First-principles data

Q: What does LAK ΔSCF on r2SCAN geometries give for a Ga atom (neighbours O at 1.86, 1.88, 1.95 and 2.17 Å; H at 1.67 Å; nearest metal Ga at 2.94 Å; 1.67 Å from the defect) at an O vacancy holding one H (charge -1; as H on metal; the missing O was bonded to 3 Ga; nearest metals Ga at 1.9 Å, Ga at 2.0 Å, Ga at 2.2 Å, Ga at 3.0 Å and Ga at 3.2 Å) in amorphous Ga2O3 (remark: not checked against measurements; a learned potential made the glass; metals trap two of the electrons; without the cell's charged background, about 0.2 eV higher per unit of positive charge)?
A: The Ga 2p BE shift vs. mean Ga BE of the defect-free film is -0.33 eV.

Q: What does r2SCAN ΔSCF on HSE06 geometries give for a Ga atom (bonded to 3 N at 1.90 to 1.91 Å and 1 S at 2.25 Å; bonded to the added S; 1.5 Å into the GaN from the interface at the N face (000-1) of GaN) at an N dangling bond (backed by three Ga) with S in place of the N (charge 0; 0.4 Å into the GaN from the interface at the N face (000-1) of GaN) in a stack of SiO2 on the polar faces of GaN (remark: atoms' shifts narrowly missed their lab check; one small model of the interface)?
A: The Ga 2p core-level shift (CLS) referenced to the same atom in the defect-free cell is 0.04 eV.

Task: estimate the LAK ΔSCF on r2SCAN geometries result for a Ga atom (neighbours O at 1.81, 1.82 and 1.85 Å; H at 1.65 Å; nearest metal In at 3.21 Å; 1.65 Å from the defect) at an O vacancy holding one H (charge +1; as H on metal; the missing O was bonded to 2 In and 1 Ga; nearest metals Ga at 1.9 Å, In at 2.1 Å, In at 2.7 Å, In at 3.3 Å and In at 3.5 Å) in amorphous oxide of In and Ga in the atomic ratio 2:1 (remark: not checked against measurements; a learned potential made the glass; without the cell's charged background, about 0.2 eV higher per unit of positive charge).
Answer: Ga 2p BE shift vs. mean Ga BE of the defect-free film 0.06 eV

Q: What does LAK ΔSCF on r2SCAN geometries give for a Ga atom (with a share of the trapped electrons; neighbours O at 1.84, 1.86 and 1.87 Å; nearest metal In at 2.58 Å; 1.82 Å from the defect) at an O vacancy holding one H (charge -1; as H on metal; the missing O was bonded to 1 In and 2 Ga; nearest metals Ga at 1.8 Å, In at 2.1 Å, Ga at 2.1 Å, Ga at 3.4 Å and Ga at 3.6 Å) in amorphous oxide of In and Ga in the atomic ratio 1:5 (remark: not checked against measurements; a learned potential made the glass; metals trap two of the electrons, and in HSE06 such forms are almost never as stable as charge +1; without the cell's charged background, about 0.2 eV higher per unit of positive charge)?
A: The Ga 2p BE shift vs. mean Ga BE of the defect-free film is -1.26 eV.

Task: estimate the HSE06 ΔSCF on r2SCAN geometries result for a Ga atom (neighbours O at 1.95, 1.96, 1.98 and 2.12 Å; H at 1.55 Å; nearest metal Ga at 2.82 Å; 1.55 Å from the defect) at interstitial H (charge -1; as H on metal; nearest metals Ga at 1.5 Å, Zn at 2.1 Å, Ga at 2.7 Å, Zn at 2.9 Å and Ga at 3.1 Å) in amorphous Ga-Zn oxide (Ga:Zn = 1:1) (remark: not checked against measurements; a learned potential made the glass; usually not the lowest form at this charge; includes a lasting rearrangement of the glass; without the cell's charged background, about 0.2 eV higher per unit of positive charge).
Answer: Ga 2p BE shift vs. mean Ga BE of the defect-free film -0.25 eV